Calculated properties

Pd3MgIn2 [P-3m1] was studied in r²SCAN, where its formation energy from the elements equals -0.66 eV/atom.
ordered Ti$_2$Se$_{0.5}$S$_{0.5}$ [P$\bar{6}$m2] was studied in revTPSS, where its formation energy from the elements equals -0.91 eV/atom.
Within PBEsol, ordered BiTeSe$_{0.5}$S$_{0.5}$ [P$\bar{1}$] is found to have a formation energy from the elements of -0.23 eV/atom.
Within HSE06, ordered W$_{0.5}$Mo$_{0.5}$Si$_{0.5}$Ge$_{1.5}$ [Amm2] (remark: doubtful: it includes the strain energy of another functional's geometry) is found to have a formation energy from the elements of -0.14 eV/atom.
Within r²SCAN, Ba$_5$In [P4/mmm] is found to have a formation energy from the elements of -0.17 eV/atom.
NaCuSe [P6$_3$/mmc] was studied in HSE06, where its formation energy from the elements equals -0.78 eV/atom.
As2Ga2AlSb5 [R3m] was studied in PBEsol, where its formation energy from the elements equals 0.13 eV/atom.
Within r²SCAN, Bi2TeS [R3m] is found to have a formation energy from the elements of -0.04 eV/atom.
Within WC, ordered CaSn$_{0.5}$Si$_{0.5}$As$_2$ [I$\bar{4}$] (remark: doubtful: it includes the strain energy of another functional's geometry) is found to have a formation energy from the elements of -0.51 eV/atom.
HfVSnS$_6$ [R3] was studied in r²SCAN+D3(BJ), where its formation energy from the elements equals -1.08 eV/atom.
LuPdSn [P$\bar{6}$2m] was studied in MS1 (remark: doubtful: it includes the strain energy of another functional's geometry), where its formation energy from the elements equals -1.00 eV/atom.
WCo$_2$ [Immm] was studied in PBEsol, where its formation energy from the elements equals 0.02 eV/atom.
BaAlZn$_2$ [Fm$\bar{3}$m] was studied in r²SCAN, where its formation energy from the elements equals -0.02 eV/atom.
Within PET-OMat-S+D3(BJ) (machine-learned potential), B$_2$Al$_2$PAs$_3$ [Cm] is found to have a formation energy from the elements of -0.05 eV/atom.
Within r²SCAN+D3(BJ)-ATM, Lu$_3$ScTe$_3$O$_4$ [Amm2] (remark: doubtful: it includes the strain energy of another functional's geometry) is found to have a formation energy from the elements of -2.75 eV/atom.
YSc$_2$AlN$_4$ [Pmmm] was studied in HSE06, where its formation energy from the elements equals -1.69 eV/atom.
Within MS-B86bl, Sr$_2$MnO$_2$F$_2$ [I4/mmm] (remark: not the ground state; doubtful: it includes the strain energy of another functional's geometry) is found to have a formation energy from the elements of -2.76 eV/atom.
Within r²SCAN+rVV10, Sr$_2$CrO$_2$Cl$_2$ [I4/mmm] (remark: not the ground state) is found to have a formation energy from the elements of -2.74 eV/atom.
Within TM, Ga$_6$AlSb$_7$ [I$\bar{4}$m2] (remark: doubtful: it includes the strain energy of another functional's geometry) is found to have a formation energy from the elements of -0.08 eV/atom.
Within HSE06, ordered Mg$_{0.25}$Zn$_{0.75}$S [Pmm2] (remark: doubtful: it includes the strain energy of another functional's geometry) is found to have a formation energy from the elements of -1.12 eV/atom.
Within HSE06, LaNi$_2$Si [R$\bar{3}$m] (remark: doubtful: it includes the strain energy of another functional's geometry) is found to have a formation energy from the elements of -0.67 eV/atom.
Within r²SCAN, Ti$_2$RuAl [Immm] is found to have a formation energy from the elements of -0.55 eV/atom.
Sc3RhIn3Si2 [P-62m] was studied in HSE06, where its formation energy from the elements equals -0.70 eV/atom.
Within LDA, HfRuCoZn [F$\bar{4}$3m] is found to have a formation energy from the elements of -0.35 eV/atom.
Within vdW-DF3-opt2, Heusler HfPd$_2$Sn is found to have a formation energy from the elements of -0.71 eV/atom.
Within LAK, ordered Sn$_{0.375}$Si$_{0.625}$ [Cm] is found to have a formation energy from the elements of 0.17 eV/atom.
La$_2$Al$_2$S [R$\bar{3}$m] was studied in mBEEF, where its formation energy from the elements equals -1.26 eV/atom.
ordered NaIn$_{0.5}$Ga$_{0.5}$Te$_2$ [I$\bar{4}$] was studied in r²SCAN, where its formation energy from the elements equals -0.73 eV/atom.
Si$_{13}$C [I$\bar{4}$m2] was studied in HSE06, where its formation energy from the elements equals 0.14 eV/atom.
Within HSE06, CeZrPd$_2$Sb$_2$ [P$\bar{3}$m1] (remark: not the ground state) is found to have a formation energy from the elements of -1.26 eV/atom.
Ag$_5$AuCu$_2$ [I4/mmm] was studied in HSE06 (remark: doubtful: it includes the strain energy of another functional's geometry), where its formation energy from the elements equals 0.03 eV/atom.
Within SCAN, cubic perovskite BaMoO$_3$ is found to have a formation energy from the elements of -2.68 eV/atom. In the lab, BaMoO3 (Pm-3m) shows a formation enthalpy of -289 kcal/mol (298 K).